Computed values

- BaCaCdP2 in Cmc21: HSE06 calculated smallest direct gap 1.761 eV, direction-averaged hole mass mh (harmonic mean) 0.329 m0
- CsHg2InTe4 in #23: HSE06 calculated smallest direct gap 2.163 eV, direction-averaged hole mass mh (harmonic mean) 0.836 m0
- Cd6SiO8 in #225, at p = 2 GPa: GW (G0W0@r2SCAN) calculated smallest direct gap 1.123 eV
- ScSiO in #166: optB88-vdW calculated smallest direct gap 0.985 eV